Calculations on the (11-20) surface of ZnBe2S3 [P31] with r²SCAN yield a surface formation energy of 0.58 J m⁻².

With r²SCAN, we obtain for a (0 0 1)-oriented HfTi$_{2}$Al surface [No. 63] a surface formation energy of 1.91 J m⁻².

Calculations on a (1 1 1)-oriented TiRu$_{3}$ surface [No. 221] with r²SCAN yield a surface formation energy of 2.25 J m⁻².

Calculations on a (1 0 1)-oriented surface of Ca$_{4}$Ga$_{6}$O$_{12}$(O$_{2}$) [No. 42] with r²SCAN yield a surface formation energy of 1.11 J m⁻².

Calculations on a (10-12)-oriented Ta$_{2}$WC$_{3}$ surface [No. 186] with GGA-PBEsol yield a surface formation energy of 3.11 J m⁻².

Calculations on a (1 0 -2)-oriented La$_{8}$LuSc$_{7}$SbAsSe$_{12}$S$_{8}$Br$_{2}$ surface [No. 1] with r²SCAN yield a surface formation energy of 0.64 J m⁻².

With r²SCAN, we obtain for the (011) surface of Y2Ru2Sn [Immm] a surface formation energy of 1.43 J m⁻².

Calculations on a (1 1 -1)-oriented Mg$_{34}$SiTe$_{36}$ surface [No. 6] with r2SCAN+rVV10 yield a surface formation energy of 0.51 J m⁻².

With r2SCAN+rVV10, we obtain for a (0 2 1)-oriented Y$_{4}$In$_{2}$Se$_{7}$ surface [No. 12] a surface formation energy of 0.74 J m⁻².

With r²SCAN, we obtain for a (2 1 3)-oriented IrPt$_{3}$Si$_{2}$ surface [No. 122] a surface formation energy of 2.08 J m⁻².

Calculations on the (130) surface of SnS2 [Ibam] with r2SCAN+rVV10 (remark: perhaps lowered by a distortion) yield a surface formation energy of 0.13 J m⁻².

Calculations on the (110) surface of AgScHfSe2S2 [P4122] with r²SCAN yield a surface formation energy of 0.51 J m⁻².

Calculations on a (1 0 -1)-oriented GaAlO$_{3}$ surface [No. 13] with r²SCAN yield a surface formation energy of 1.50 J m⁻².

With r2SCAN+rVV10, we obtain for the (120) surface of orthorhombic SiS2 [Ibam] a surface formation energy of 0.12 J m⁻².

Calculations on a (1 1 0)-oriented Tl$_{4}$BrCl$_{3}$ surface [No. 229] with r2SCAN+rVV10 yield a surface formation energy of 0.29 J m⁻².

Calculations on a (2 2 1)-oriented Ta$_{3}$Al$_{2}$C surface [No. 213] with r²SCAN yield a surface formation energy of 2.55 J m⁻².

With r²SCAN, we obtain for a (1 0 5)-oriented AcNi$_{2}$As$_{2}$ surface [No. 139] (spin polarization neglected) a surface formation energy of 0.85 J m⁻².

Calculations on a (0 1 0)-oriented TlAg$_{47}$S$_{24}$ surface [No. 10] with r²SCAN yield a surface formation energy of 0.38 J m⁻².

Calculations on a (1 0 0)-oriented Ra$_{3}$GaN$_{3}$ surface [No. 123] with r²SCAN yield a surface formation energy of 0.40 J m⁻².

With r2SCAN+rVV10, we obtain for a (1 0 1)-oriented Ag$_{2}$HgGeTe$_{4}$ surface [No. 82] a surface formation energy of 0.34 J m⁻².

Calculations on a (0 4 1)-oriented RbLiBa$_{2}$Hg$_{2}$Se$_{2}$S$_{2}$F$_{2}$ surface [No. 12] with r2SCAN+rVV10 (remark: perhaps lowered by a distortion) yield a surface formation energy of 0.49 J m⁻².

Calculations on a (10-12)-oriented AlTi$_{4}$N$_{3}$ MAX phase surface with GGA-PBEsol yield a surface formation energy of 2.23 J m⁻².

Calculations on a (0 0 1)-oriented BeS surface [No. 4] with r²SCAN yield a surface formation energy of 0.65 J m⁻².

Calculations on a (11-20)-oriented Cu$_{6}$Ge surface [No. 166] with r²SCAN yield a surface formation energy of 1.32 J m⁻².